Calculated properties

r²SCAN predicts that Au3Si (Pmmn) has a spectral width of the hyperbolic regime of 0.00 eV and an absorptive part ε_2 of the interband dielectric function averaged from 800 to 2500 nm of 52.